Calculated properties

| crystal | case | functional | remark | VBM depth below vacuum [eV] |
|---|---|---|---|---|
| InGaSe2 (indium gallium selenide) | 2D sheet | PBE | doubtful | 5.9 |
| Hf2SnS3Se3 | sheet, -1.5% biaxial strain in its plane | PBEsol | doubtful | 6.0 |
| BiOI | sheet, +2% uniaxial strain along a shortest lattice vector | PBE | - | 6.2 |
| ZrSSe | sheet | PBE+SOC | - | 5.6 |
| GeSb2S4 | 2D sheet, -1% biaxial strain in its plane | LDA | doubtful | 6.1 |
| MoSSe | sheet | HSEsol | doubtful | 5.8 |
| Ti2Cl3Br3 | sheet, +0.5% biaxial strain in its plane | PBEsol | doubtful | 5.1 |
| W2S3Se | sheet, +1.5% uniaxial strain along a shortest lattice vector | PBEsol | doubtful | 5.4 |
| WMoS4 (tungsten molybdenum sulfide) | 2D sheet, +1% biaxial strain in its plane | HSE06 | - | 6.2 |
| Hf2TiSnS8 (hafnium titanium tin sulfide) | 2D sheet, +1.6% biaxial strain in its plane | PBEsol | - | 6.4 |
| MoO3 | sheet, +0.8% biaxial strain in its plane | HSE06 | - | 9.6 |
| Si2AsP | 2D sheet, +4% biaxial strain in its plane | LDA | doubtful | 5.8 |
| CdHgBr4 (cadmium mercury bromide) | 2D sheet | HSE06@PBE | - | 7.9 |
| HfSnS4 (hafnium tin sulfide) | 2D sheet | optB88-vdW | - | 6.9 |
| Sn3S5Se | 2D sheet | SCAN | doubtful | 6.6 |
| HfSSe | sheet | RPBE | doubtful | 5.8 |
| Bi2SbAsSe3Te3 | 2D sheet, +2% biaxial strain in its plane | HSE06 | doubtful | 5.9 |
| HfZrO4 (hafnium zirconium oxide) | 2D sheet | PW91 | - | 8.2 |
| PbSnO2 (lead tin oxide) | 2D sheet | LDA | - | 4.9 |
| InSbTe3 | sheet, +0.8% biaxial strain in its plane | MS2 | doubtful | 5.4 |
| Zr2PtS3Se3 | 2D sheet | PBE0@PBE | - | 6.4 |
| SnSe | sheet, +1.5% biaxial strain in its plane | WC | - | 4.5 |
| Ga2Te2ClI | 2D sheet, +1.5% biaxial strain in its plane | PBEsol | doubtful | 6.2 |
| SnSb2Te4 | 2D sheet, +0.8% biaxial strain in its plane | PBE | - | 5.0 |